DFT results

## amorphous Si₃N₄ with NH₂ and NH (rearranged configuration), recoil ejection of NH from the surface, kick along the outward normal to the group NH as a whole, which has 2 N-Si bonds to the surface and whose N lies 2.12 Å below the highest atom, 1.16 nm² cell at 0 K
r2SCAN results
remark: not checked against measurements; a learned potential made the glass
neutral NH removal energy at frozen geometry: 7.30 eV

## H/Si(100)-(2×1) (two H per dimer, one on each atom), recoil ejection of H from the surface, kick along the outward normal to the H atom, which has 1 H-Si bond to the surface and is outermost, 1.18 nm² cell at 0 K
r2SCAN results
remark: this method missed its lab check on differences between elements' cohesive energies
energy cost of removing a neutral hydrogen atom with all atomic positions fixed: 3.51 eV

## amorphous SiO₂ with 1.4 free OH groups per nm², recoil ejection of H from the surface, kick along the outward normal to the H atom, which has 1 H-O bond to the surface and is outermost, 1.45 nm² cell at 0 K
HSE06 on r²SCAN geometries results
remark: not checked against measurements; a learned potential made the glass
energy cost of removing a neutral hydrogen atom with all atomic positions fixed: 5.39 eV

## fluorinated monoclinic HfO2(001), with 7.6 bridging F per nm², recoil ejection of O from the surface, kick along the outward normal to the O atom, which has 2 O-Hf bonds to the surface and lies 0.21 Å below the highest atom, 1.06 nm² cell at 0 K
PBEsol on r²SCAN geometries results
remark: not checked against measurements
energy cost of removing a neutral oxygen atom with all atomic positions fixed: 10.14 eV

## bare α-Al2O3(0001), recoil ejection of Al from the surface, kick along the outward normal to the Al atom, which has 3 Al-O bonds to the surface and is outermost, 1.37 nm² cell at 0 K
r²SCAN+rVV10 on r²SCAN geometries results
remark: not checked against measurements
energy cost of removing a neutral aluminum atom with all atomic positions fixed: 14.54 eV

## initially adsorbate-free Cu(111) slab with Cl added at an areal density of 4.6 nm⁻², recoil ejection of CuCl from the surface, kick along the outward normal to the group CuCl as a whole with ligands that it shared with its neighbours, which has 9 Cu-Cu and 2 Cl-Cu bonds to the surface and whose Cu lies 1.82 Å below the highest atom, 0.66 nm² cell at 0 K
RPBE on r²SCAN geometries results
remark: the same calculation in r2SCAN missed its lab check on differences between elements' cohesive energies
neutral CuCl removal energy at frozen geometry: 3.20 eV

## H/Si₀.₅Ge₀.₅(100)-(2×1) (1 H per dimer atom) + HCl (4.9 nm⁻²), recoil ejection of SiCl3 from the surface, kick along the outward normal to the group SiCl3 as a whole, which has 1 Si-Ge bond to the surface and whose Si lies 1.18 Å below the highest atom, 1.22 nm² cell at 0 K
HSE06 on r²SCAN geometries results
remark: not checked against measurements
neutral SiCl₃ removal energy at frozen geometry: 2.67 eV

## diamond(111), with one H on each top C atom, recoil ejection of CH from the surface, kick along the outward normal to the group CH as a whole, which has 3 C-C bonds to the surface and whose C lies 1.10 Å below the highest atom, 0.88 nm² cell at 0 K
r²SCAN+rVV10 on r²SCAN geometries results
remark: the same calculation in r2SCAN missed its lab check on differences between elements' cohesive energies
neutral CH removal energy at frozen geometry: 11.97 eV